1. P substituting for Cu at the (112)[1-10] symmetric tilt grain boundary in θ-CuAl2, 1.21 solute atoms per nm²: PBEsol + Landauer transport (remark: the same calculation in r2SCAN missed its lab check on pure metals' clean boundaries; may include another fault beside the boundary; a lower structure may exist; may not be converged) RA_doped − RA_clean 0.132 fΩ m², ASR (area-specific resistance) 0.648 fΩ m², mean electron reflectivity 40.0 %, area-normalized Landauer conductance 0.6168 ×10¹⁵ S/m²
2. the gas-phase dissociative electron attachment e⁻ + GeFCl → GeCl + F⁻: r²SCAN-D4//ωB97X-D3(BJ) (remark: not checked against measurements) thermochemical threshold Eth(0 K) 2.16 eV
3. bare molybdenum(110), reaction [O]* + MoO2Cl2 → Cl* + [O]MoO2Cl* at a full inhibitor layer of acetic acid (bound by AcOH → C2H3O* + O* + ½ H2; 3.9 per nm²), cell footprint 1.54 nm², gas pressure set to 10 Pa: transition-state theory on r²SCAN+rVV10 (remark: not checked against measurements; an unconfirmed saddle; the product can fall back, so it assumes a further step that takes 1 s; with estimated vibrations) base-10 logarithm of the per-site net rate in s⁻¹ at 250 °C, assuming no competing reactions -5.3, base-10 logarithm of the per-site net rate in s⁻¹ at 400 °C, assuming no competing reactions -4.1, base-10 logarithm of the per-site net rate in s⁻¹ at 550 °C, assuming no competing reactions -5.0
4. monoclinic P21/c Hf0.5Zr0.5O2 co-doped with Sc (3.12%) and Ta (3.12%) on the cation sublattice, stress-free, Hf15Zr15ScTaO64 SQS supercell, one configuration: LDA mean static dielectric constant at fixed strain 18.7, smallest eigenvalue of the static εr tensor at zero strain change 15.2, middle eigenvalue of the static dielectric tensor at fixed strain 19.4, highest principal static relative permittivity at constant strain 21.4
5. gas-phase ion-pair formation e⁻ + Hf(vinyl)(OMe)3 → Hf(OMe)3⁺ + C2H3⁻ + e⁻: PBE0-D3(BJ)//ωB97X-D3(BJ) (remark: not checked against measurements) thermochemical threshold Eth(0 K) 9.06 eV
6. non-crystalline In–Ga–Zn oxide with [In]:[Ga]:[Zn] = 2:1:1, Ga atom (bonded to 4 O; 3.68 Å from the defect) at interstitial H (charge -1; as H on metal; nearest metals Ga at 1.6 Å, In at 2.1 Å, Ga at 2.9 Å, Ga at 3.3 Å and Ga at 3.7 Å): HSE06 on r²SCAN geometries (remark: such values missed their lab check; a learned potential made the glass; usually not the lowest form at this charge; includes a lasting rearrangement of the glass; the sign means little, as η is near 1) ⁷¹Ga C_Q -14.7 MHz
7. an O vacancy with added H and F near the interface of amorphous SiO2 on amorphous InGaZnO4 (model 2), 5.7 Å into the amorphous SiO2 from interface 1: r²SCAN (remark: one site in one model; shallow levels aren't counted) stable charge state across the a-InGaZnO4 band gap 0.00 e
8. argutite (germania), point defect Y_Ge, lowest-energy configuration for each charge state: HSEsol (remark: not checked against measurements) (0/-) charge transition level above the VBM 0.25 eV, d(ET − EV)/dp, 0/-1 level 1 meV/GPa, pressure coefficient of EC − ε(0/-1) 51 meV/GPa
9. an isolated pair of neutral Cu and Re atoms, lowest electronic state found, the interaction energy over the bare nuclei's repulsion: scalar-relativistic r²SCAN (remark: not checked against measurements; lacks spin-orbit coupling, which matters here) screening function of the repulsive pair potential at 1.6 Å 0.000397, screening function of the repulsive pair potential at 1.8 Å 9.95e-05, screening function of the repulsive pair potential at 2 Å -5.17e-05, screening function of the repulsive pair potential at 2.2 Å -0.000120
10. non-crystalline In–Ga–Zn oxide with [In]:[Ga]:[Zn] = 4:1:1, O atom (bonded to 2 In and 1 Ga; 3.09 Å from the defect) at an O vacancy holding one H (charge -1; as H on metal; the missing O was bonded to 1 In and 2 Ga; nearest metals Zn at 1.7 Å, In at 1.8 Å, In at 2.3 Å, In at 2.4 Å and Ga at 3.5 Å): r²SCAN (remark: such values missed their lab check; a learned potential made the glass; metals trap two of the electrons, and in HSE06 such forms are almost never as stable as charge +1) NQCC C_Q for ¹⁷O 3.75 MHz, electric-field-gradient (EFG) asymmetry η 0.81
11. orthorhombic YGe3 (Cmcm, No. 63), r²SCAN geometry, c < a < b setting: GGA-PBEsol G/A (ballistic) across (111) 0.531 ×10¹⁵ S/m²
12. bare TiN(100) surface, RuO4 adsorbed on a full inhibitor layer of trimethoxy(propyl)silane (bound by Si(nPr)(OMe)3 → SiC5H13O2* + CH3O*; 1.7 per nm²), cell footprint 1.78 nm², gas pressure set to 10 Pa: transition-state theory on optB88-vdW//r²SCAN+rVV10 (remark: not checked against measurements; with estimated vibrations) log10 θ_mol,eq (fractional, non-reactive) at 250 °C 0.0
13. TiN(001)/a-Ta2O5/TiN(001) stack, Ti atom (bonded to 6 N at 2.10 to 2.14 Å; 4.2 Å into the electrode from the electrode's outer plane) in a stack: r²SCAN ΔSCF (remark: atoms' shifts narrowly missed their lab check; one small model of the interface) Ti 2p3/2 CEBE (zero at EF, scale calibrated to one measured line) 455.10 eV, Ti 2p core-level shift (CLS) with respect to the mean line inside the electrode -0.02 eV
14. aqueous reaction H3PO4 + Sn(OH)2(CH3)(OSn(OH)2(CH3)) → Sn(OH)3(CH3) + Sn(OH)2(CH3)(OP(O)(OH)2), 1 M undissociated species in pure water, implicit solvent only: LC-ωPBE-D3(BJ)/SMD//B3LYP-D4 (remark: checked against only a few measurements) ΔG_rxn at 25 °C -30.4 kJ mol⁻¹
15. Si-Si bond oxidation by H2O2 in water (silicon cluster model Si(SiH3)2(OH)-SiH3), no further explicit waters, etchant at 1 mol/L, one-step oxidation: ωB97M-V/C-PCM//B3LYP-D4 (remark: this method missed its lab check) reactant-complex free energy at 25 °C, referenced to the free reactants 23.0 kJ mol⁻¹, G(product complex) − G(separated reactants) at 25 °C -513.0 kJ mol⁻¹
16. non-crystalline In–Ga–Zn oxide with [In]:[Ga]:[Zn] = 3:1:1, O atom (bonded to 2 In, 1 Ga and 1 Zn; 3.40 Å from the defect) at interstitial H (charge -1; as a hydroxyl; nearest metals Ga at 2.4 Å, Zn at 2.7 Å, Ga at 2.8 Å, Zn at 2.8 Å and Zn at 3.0 Å): r²SCAN (remark: such values missed their lab check; a learned potential made the glass; it may ionize in a larger cell; metals trap two of the electrons, and in HSE06 such forms are almost never as stable as charge +1; includes a lasting rearrangement of the glass) NQCC C_Q for ¹⁷O 3.20 MHz, electric-field-gradient (EFG) asymmetry η 0.64
17. fourth transition state in the aqueous cleavage of the Si-N bond of Si(NH2)3-N(SiH3)2 (a cluster model of silicon nitride) by acetic acid, 3 further explicit waters, etchant at 1 mol/L, associative path; at this point: Si-N breaks: ωB97M-V/SMD//B3LYP-D4 Si–N(leaving group) Wiberg bond index 0.08, IAO charge on the central Si atom 1.78 e, leaving-nitrogen IAO charge -1.40 e
18. L12 ScRh3, at the r2SCAN equilibrium geometry: r²SCAN with spin–orbit coupling Fermi velocity averaged over the Fermi surface 5.10 ×10⁵ m/s
19. reaction AlH2(EtCp)* → AlH2* + (EtCp)* on Al/Ir-terminated IrAl(110): harmonic transition-state theory on optB88-vdW//rev-vdW-DF2 (remark: the same calculation in rev-vdW-DF2 missed its lab check on barriers; a bond is so stretched that an adsorbate may be little more than its pieces; a pose with a barely broken bond is lower; the path may rise further; only an estimate, as no saddle converged) log10(kf/s⁻¹) at 200 °C 11.7, log10(kf/s⁻¹) at 300 °C 11.8, log10(kf/s⁻¹) at 400 °C 11.9
20. gaseous SeOBr, name: bromooxoselenium: CCSD(T)//ωB97X-D3(BJ) (remark: not checked against measurements; a ground state's spin is unsure) EA_ad 2.24 eV, VDE (anion) 4.01 eV
21. metathesis reaction SiF4 + Al(CH3)2Cl → SiClF3 + Al(CH3)2F in the gas phase: PW6B95-D3(BJ)//ωB97X-D3(BJ) (remark: not checked against measurements) 298 K enthalpy of the transition structure for elementary step 2 of 2 on the singlet PES relative to infinitely separated reactants 9.9 kJ mol⁻¹
22. gallium phosphide (GaP), point defect Li_Ga, lowest-energy configuration for each charge state: DD-r²SCAN (remark: not checked against measurements) relaxation volume in charge state -1 with the Fermi level at the valence band maximum 1.3 Å3, relaxation volume in charge state -1 with the Fermi level at the conduction band minimum 4.2 Å3, formation energy shift per percent of tensile biaxial (001) strain, q = -1, at EF = EV -9 meV/%, lowest slope of formation energy vs. tensile strain among defect orientations, uniaxial stress along [110], charge -1, Fermi level at the valence band maximum -25 meV/%, maximum strain derivative of the defect formation energy over orientations, uniaxial tension along [110], charge state -1, Fermi level at the VBM 16 meV/%
23. a-Al2O3 functionalized with OH at 7.2 groups/nm², I atom (bonded to Ti) of intact adsorbed TiI4, surface coverage 0.90 nm⁻²: r²SCAN ΔSCF on r²SCAN+rVV10 geometries (remark: its lab check passed, but had no case like this; one small patch, and a learned potential made the glass; the surface is metastable, as it has a lower form; partly dissociated, with a bond stretched by over 18%; a bond of the surface opens) I 3d5/2 BE (vs. E_vac of the adsorbate-free surface, one-point calibration to experiment) 623.35 eV
24. amorphous HfO2 with 6.7 OH per 100 Å² of surface, (2,4-dimethylpentadienyl)(ethylcyclopentadienyl)ruthenium adsorbed, 1.19 nm² periodic slab model: r²SCAN+rVV10 (remark: one patch of a glass that a learned potential made) d_min(H_molecule–Hf_surface) 2.81 angstrom, sum of the Bader net atomic charges over the adsorbed molecule 0.04 e
25. amorphous In-Zn oxide (In:Zn = 5:1), O atom (bonded to 4 In; 3.37 Å from the defect) at interstitial H (charge +1; as a hydroxyl; nearest metals In at 2.5 Å, In at 2.6 Å, In at 2.7 Å, In at 2.9 Å and In at 3.0 Å): r²SCAN (remark: such values missed their lab check; a learned potential made the glass) NQCC C_Q for ¹⁷O -1.89 MHz, electric-field-gradient (EFG) asymmetry η 0.87
26. a-MoO3 with 4.1 OH/nm² (Mo native oxide model), reaction O-H* + Hf(NMe2)4 → O-Hf(NMe2)3* + HNMe2 (Hf(NMe2)4 = tetrakis(dimethylamido)hafnium) at a full inhibitor layer of aniline (bound by aniline + OH* → C6H6N* + H2O; 2.7 per nm²), 1.46 nm² periodic slab model: r²SCAN+rVV10 (remark: not checked against measurements; a structure isn't fully relaxed; one patch of a glass that a learned potential made) overall reaction energy, separated reactants to separated products -1.98 eV
27. CH3CH2CH on Si-terminated NiSi2(111): rev-vdW-DF2 (remark: this method missed its lab check) energy of formation from CH4(g) and H2(g) 2.22 eV
28. the gas-phase abstraction Ga(CH3)3 + CH3 → Ga(CH2)(CH3)2 + CH4: transition-state theory with Eckart tunneling on PW6B95-D3(BJ)//ωB97X-D3(BJ) log10(k∞/cm³ molecule⁻¹ s⁻¹) at 100 °C -16.8, log10(k∞/cm³ molecule⁻¹ s⁻¹) at 200 °C -15.9, log10(k∞/cm³ molecule⁻¹ s⁻¹) at 300 °C -15.3, log10(k∞/cm³ molecule⁻¹ s⁻¹) at 400 °C -14.8
29. α-cristobalite SiO2(101) with 4.9 Si-H per nm², etch step (*O)3SiH + HF(g) + HF(g) → (*O)2SiHF + *OH + HF(g) (HF breaking the Si-O back bond, with a second HF as the proton's relay), lateral cell size: 1.63 nm²: r²SCAN+rVV10 position of the slab's highest occupied electronic level after the step and loss of any gaseous product (vacuum level set to zero) -7.96 eV, lowest unoccupied energy level of the slab relative to vacuum after the reaction step and removal of any gaseous product -0.71 eV, change in supercell dipole along the outward surface normal, from the pre-reaction surface to the post-reaction surface free of gaseous products 0.03 e Å
30. *BHCl2 → *BHCl + *Cl over Ru(0001): r²SCAN+rVV10//rev-vdW-DF2 (remark: not checked against measurements) ΔE_rxn (species adsorbed separately) -0.86 eV
31. gas-phase reaction Ga(iPrCp) → Ga + iPrCp: a collision-limit estimate on PBE0-D3(BJ) (remark: not checked against measurements) upper-limit estimate of log10(k∞ / s⁻¹) at T = 200 °C -20.2, upper-limit estimate of log10(k∞ / s⁻¹) at T = 300 °C -13.7, upper-limit estimate of log10(k∞ / s⁻¹) at T = 400 °C -9.1
32. W native oxide (a-WO3 model, OH coverage 4.1 nm⁻²) versus a-SiO2 (OH coverage 4.1 nm⁻²), initial uptake of tricarbonyl(trimethylenemethane)ruthenium after the inhibitor trimethoxy(propyl)silane (100 Pa; a full layer wherever it stays), precursor supplied at 10 Pa: transition-state theory on rev-vdW-DF2//r²SCAN+rVV10 (no better than guessing on published processes) (remark: this method missed its lab check on sticking probabilities; first steps on ideal surfaces, not a film's selectivity; one patch of a glass that a learned potential made; the limits are for a further step that takes 1 s or no time; the reference surface relaxed to a lower form; the slab has a lower form; this approach missed its lab check on selectivity; uptake on oxidised W is rough) lower limit of log10(uptake rate on oxidized W / uptake rate on SiO2) at 250 °C -8.3, lower limit of log10(uptake rate on oxidized W / uptake rate on SiO2) at 350 °C -6.8, upper limit of lg(R_W,ox/R_SiO2) at T = 250 °C -6.0, upper limit of lg(R_W,ox/R_SiO2) at T = 350 °C -2.8